GaInTe₄Zn (#82) by r2SCAN+rVV10 and r2SCAN -> maximum thickness-shear-mode (TSM) coupling coefficient k² 0.5 %, maximum clamped-film piezoelectric constant e31,f 0.11 C/m2, maximum harvesting FOM (e31,f)²/(ε_0ε_r) 0.13 GPa
AlCdSbSe (#160) by r2SCAN+rVV10 and r2SCAN -> maximum thickness-shear-mode (TSM) coupling coefficient k² 0.2 %, maximum clamped-film piezoelectric constant e31,f 0.10 C/m2, maximum harvesting FOM (e31,f)²/(ε_0ε_r) 0.1 GPa
BaFNSr (#160) by r2SCAN meta-GGA -> maximum thickness-shear-mode (TSM) coupling coefficient k² 1.2 %, maximum clamped-film piezoelectric constant e31,f 0.39 C/m2, maximum harvesting FOM (e31,f)²/(ε_0ε_r) 0.77 GPa
AlCa₂FO₉Si₂Ti (#1) by r2SCAN meta-GGA -> maximum thickness-shear-mode (TSM) coupling coefficient k² 0.3 %, maximum clamped-film piezoelectric constant e31,f 0.23 C/m2, maximum harvesting FOM (e31,f)²/(ε_0ε_r) 0.4 GPa
Zn3InAlO6 (R3m) by r2SCAN meta-GGA -> maximum thickness-shear-mode (TSM) coupling coefficient k² 0.7 %, maximum clamped-film piezoelectric constant e31,f 0.26 C/m2, maximum harvesting FOM (e31,f)²/(ε_0ε_r) 0.8 GPa
Sr5CaAl2O8F2 (Fmm2) by r2SCAN meta-GGA -> maximum thickness-shear-mode (TSM) coupling coefficient k² 0.8 %, maximum clamped-film piezoelectric constant e31,f 0.37 C/m2, maximum harvesting FOM (e31,f)²/(ε_0ε_r) 0.97 GPa
AgInMn₂Te₄ (#121) by r2SCAN+rVV10 and PBEsol+U -> maximum thickness-shear-mode (TSM) coupling coefficient k² 0.2 %, maximum clamped-film piezoelectric constant e31,f 0.07 C/m2, maximum harvesting FOM (e31,f)²/(ε_0ε_r) 0.05 GPa
La₃Mo₂O₁₀ (#1) by r2SCAN+U and HSE06 -> maximum thickness-shear-mode (TSM) coupling coefficient k² 3.4 %, maximum clamped-film piezoelectric constant e31,f 0.96 C/m2, maximum harvesting FOM (e31,f)²/(ε_0ε_r) 3.7 GPa
gallium antimonate (#109) by r2SCAN meta-GGA -> maximum thickness-shear-mode (TSM) coupling coefficient k² 0.0 %, maximum clamped-film piezoelectric constant e31,f 0.04 C/m2, maximum harvesting FOM (e31,f)²/(ε_0ε_r) 0.02 GPa
AsO₃Sr (#1) by r2SCAN meta-GGA -> maximum thickness-shear-mode (TSM) coupling coefficient k² 9.3 %, maximum clamped-film piezoelectric constant e31,f 0.72 C/m2, maximum harvesting FOM (e31,f)²/(ε_0ε_r) 5.8 GPa
Ba₂InSe₅Tm (#36) by r2SCAN+rVV10 and r2SCAN -> maximum thickness-shear-mode (TSM) coupling coefficient k² 0.6 %, maximum clamped-film piezoelectric constant e31,f 0.22 C/m2, maximum harvesting FOM (e31,f)²/(ε_0ε_r) 0.45 GPa
Bi₂CuS₅Sc (#36) by r2SCAN meta-GGA -> maximum thickness-shear-mode (TSM) coupling coefficient k² 21.2 %, maximum clamped-film piezoelectric constant e31,f 0.91 C/m2, maximum harvesting FOM (e31,f)²/(ε_0ε_r) 2.9 GPa
Zn2MnTaO6 (P1) by r2SCAN+U and HSE06 -> maximum thickness-shear-mode (TSM) coupling coefficient k² 4.0 %, maximum clamped-film piezoelectric constant e31,f 1.57 C/m2, maximum harvesting FOM (e31,f)²/(ε_0ε_r) 7.9 GPa
AgAlSe2 (P-4m2) by r2SCAN+rVV10 and r2SCAN -> maximum thickness-shear-mode (TSM) coupling coefficient k² 1.5 %, maximum clamped-film piezoelectric constant e31,f 0.19 C/m2, maximum harvesting FOM (e31,f)²/(ε_0ε_r) 0.46 GPa
Ca₂CuO₈Rh₃ (#8) by PBEsol+U -> maximum thickness-shear-mode (TSM) coupling coefficient k² 19.9 %, maximum clamped-film piezoelectric constant e31,f 1.80 C/m2, maximum harvesting FOM (e31,f)²/(ε_0ε_r) 15.8 GPa
TiRhAs (F-43m) by r2SCAN meta-GGA -> maximum thickness-shear-mode (TSM) coupling coefficient k² 1.1 %, maximum clamped-film piezoelectric constant e31,f 0.48 C/m2, maximum harvesting FOM (e31,f)²/(ε_0ε_r) 1.0 GPa
CaHMnO₅Si (#19) by r2SCAN+U and HSE06 -> maximum thickness-shear-mode (TSM) coupling coefficient k² 0.1 %, maximum clamped-film piezoelectric constant e31,f 0.09 C/m2, maximum harvesting FOM (e31,f)²/(ε_0ε_r) 0.1 GPa
ordered FeSe₀.₅S₁.₅ (#6) by r2SCAN meta-GGA -> maximum thickness-shear-mode (TSM) coupling coefficient k² 0.0 %, maximum clamped-film piezoelectric constant e31,f 0.17 C/m2, maximum harvesting FOM (e31,f)²/(ε_0ε_r) 0.16 GPa
Ag₂CdSSiTe₃ (#8) by r2SCAN+rVV10 and r2SCAN -> maximum thickness-shear-mode (TSM) coupling coefficient k² 1.7 %, maximum clamped-film piezoelectric constant e31,f 0.24 C/m2, maximum harvesting FOM (e31,f)²/(ε_0ε_r) 0.6 GPa
B₄Ga₈O₁₈ (#8) by r2SCAN meta-GGA -> maximum thickness-shear-mode (TSM) coupling coefficient k² 1.0 %, maximum clamped-film piezoelectric constant e31,f 0.28 C/m2, maximum harvesting FOM (e31,f)²/(ε_0ε_r) 1.1 GPa
Ag₂InS₄Sc (#82) by r2SCAN meta-GGA -> maximum thickness-shear-mode (TSM) coupling coefficient k² 5.7 %, maximum clamped-film piezoelectric constant e31,f 0.34 C/m2, maximum harvesting FOM (e31,f)²/(ε_0ε_r) 1.4 GPa
stannite-type Cu₂FeGeS₄ by r2SCAN and PBEsol+U -> maximum thickness-shear-mode (TSM) coupling coefficient k² 0.0 %, maximum clamped-film piezoelectric constant e31,f 0.07 C/m2, maximum harvesting FOM (e31,f)²/(ε_0ε_r) 0 GPa
Be₂CuGaTe₄ (#121) by r2SCAN+rVV10 and r2SCAN -> maximum thickness-shear-mode (TSM) coupling coefficient k² 0.7 %, maximum clamped-film piezoelectric constant e31,f 0.17 C/m2, maximum harvesting FOM (e31,f)²/(ε_0ε_r) 0.3 GPa
BiO₃Zn (#146) by r2SCAN meta-GGA -> maximum thickness-shear-mode (TSM) coupling coefficient k² 5.4 %, maximum clamped-film piezoelectric constant e31,f 1.12 C/m2, maximum harvesting FOM (e31,f)²/(ε_0ε_r) 5.6 GPa
CuAuAl2Te4 (I-4) by r2SCAN+rVV10 and r2SCAN -> maximum thickness-shear-mode (TSM) coupling coefficient k² 0.2 %, maximum clamped-film piezoelectric constant e31,f 0.09 C/m2, maximum harvesting FOM (e31,f)²/(ε_0ε_r) 0.08 GPa
As₄BeCdSn₂ (#82) by r2SCAN+rVV10 and r2SCAN -> maximum thickness-shear-mode (TSM) coupling coefficient k² 0.0 %, maximum clamped-film piezoelectric constant e31,f 0.06 C/m2, maximum harvesting FOM (e31,f)²/(ε_0ε_r) 0 GPa
CrLaO₄Sr (#107) by r2SCAN+U and HSE06 -> maximum thickness-shear-mode (TSM) coupling coefficient k² 0.9 %, maximum clamped-film piezoelectric constant e31,f 0.58 C/m2, maximum harvesting FOM (e31,f)²/(ε_0ε_r) 1.8 GPa
zinc cyanamide (#122) by r2SCAN meta-GGA -> maximum thickness-shear-mode (TSM) coupling coefficient k² 3.4 %, maximum clamped-film piezoelectric constant e31,f 0.33 C/m2, maximum harvesting FOM (e31,f)²/(ε_0ε_r) 1.4 GPa
Nb₂O₈ZnZr (#3) by r2SCAN meta-GGA -> maximum thickness-shear-mode (TSM) coupling coefficient k² 18.3 %, maximum clamped-film piezoelectric constant e31,f 2.29 C/m2, maximum harvesting FOM (e31,f)²/(ε_0ε_r) 13.5 GPa
CaMnO₆Ti₂ (#105) by r2SCAN+U and HSE06 -> maximum thickness-shear-mode (TSM) coupling coefficient k² 6.6 %, maximum clamped-film piezoelectric constant e31,f 2.00 C/m2, maximum harvesting FOM (e31,f)²/(ε_0ε_r) 8.7 GPa
Ca2Al2SiO7 (P-421m) by r2SCAN meta-GGA -> maximum thickness-shear-mode (TSM) coupling coefficient k² 3.6 %, maximum clamped-film piezoelectric constant e31,f 0.44 C/m2, maximum harvesting FOM (e31,f)²/(ε_0ε_r) 2.4 GPa
AlGaSe₄Zn (#82) by r2SCAN meta-GGA -> maximum thickness-shear-mode (TSM) coupling coefficient k² 0.2 %, maximum clamped-film piezoelectric constant e31,f 0.08 C/m2, maximum harvesting FOM (e31,f)²/(ε_0ε_r) 0.09 GPa